## Zr$_2$CsTe$_3$ (P$\bar{6}$m2)
a learned potential results
energy of the lowest competing structure found in a search relative to this crystal (both relaxed with a machine-learning potential, not DFT): -31 meV/atom